Simulation summary

According to r2SCAN+U, orthorhombic Bi₄Ni₄O₁₁ (#62) has a mass per unit volume of 8.31 g/cc.
According to r2SCAN+rVV10, orthorhombic Hg(NH₂)Cl (#51) has a mass per unit volume of 5.60 g/cc, an E_hull (compound itself excluded from the hull) of 124 meV per atom and an atomisation energy per atom of 2.76 eV atom⁻¹. Measurements on Hg(NH2)Cl (phase not stated) find a density of 5.38 g/cm³ (298 K).
According to r2SCAN, orthorhombic Be₃GeS₅ (#20) has a net magnetization of 0.00 μB/atom.
According to r2SCAN, orthorhombic ordered Ga₀.₅Al₀.₅N (#26) has a compression modulus of 204 GPa.